Simulation summary

Compound & Symmetry & System & Method & Remark & Isotropic hyperfine coupling constant of ⁵⁹Co [MHz] & ⁵⁹Co anisotropic HFCC T (A_∥ = a_iso + 2T) [MHz] \\
\hline
m-hafnia & - & Co incorporated on the Hf sublattice (CoHf), charge +1, spin 1, about C1 symmetry, nucleus: Co with 6 O at 1.83 to 2.06 Å, part of the defect and with the most spin & DD-PBE0 on HSE06 geometries & transition-metal guests' couplings missed their lab check; a lower, rearranged state exists; the ground state is unsure; the orbital term is left out, and may be large & -68.5 & 60.1 \\
IGZO & P2/m & Co incorporated on the Ga sublattice (CoGa), Ga and Zn ordered in rows, charge 0, spin 2, about Cs symmetry, nucleus: Co with 5 O at 1.87 to 2.16 Å, part of the defect and with the most spin & r2SCAN on HSE06 geometries & transition-metal guests' couplings missed their lab check; the orbital term is left out, and may be large; in a test radical the isotropic part was over 25% off the all-electron value & -131 & 38.5 \\
4H-silicon carbide & P6₃mc & Co incorporated on the Si sublattice (CoSi), 4H polytype, charge -1, spin 2, on the hexagonal site of Si, about Cs symmetry, nucleus: Co with 4 C at 1.98 to 2.00 Å, part of the defect and with the most spin & HSE06 & transition-metal guests' couplings missed their lab check; the ground state is unsure; the orbital term is left out, and may be large & -90.7 & 40.9 \\
wurtzite GaN & P63mc & interstitial Co, charge +2, spin 3/2, about C3v symmetry, nucleus: Co with 3 N at 2.04 Å and 6 Ga at 2.32 to 2.58 Å, part of the defect and with the most spin & r2SCAN on HSE06 geometries & transition-metal guests' couplings missed their lab check; the orbital term is left out, and may be large; in a test radical the isotropic part was over 25% off the all-electron value & -107 & 14.2 \\